CuCNO (P63mc); PBEsol (remark: doubtful); harmonic mean of the directional hole effective masses: 2.027 m_e
In3AlN4 (Pm); PBEsol; V/N: 14 Å³ per atom